Formula; System; Method; Remark; CN_eff(Si); Largest Si displacement magnitude u_max from ideal positions [angstrom]; Largest O displacement magnitude u_max from ideal positions [angstrom]
rutile-type TiO₂–SiO₂ superlattice with (101) interfaces; P21/c phase, 3/1 cation-layer periodicity, no external stress; r2SCAN+rVV10; not checked against measurements; 5.7; 0.00; 0.18